Calculated properties

Q: What does WC give for CrSi2Ti5 (P-4m2) (remark: doubtful: it includes the strain energy of another functional's geometry)?
A: The Ti3Si–Cr3Si mixing energy (Pm-3n endmembers as reference) is 36.08 meV per atom.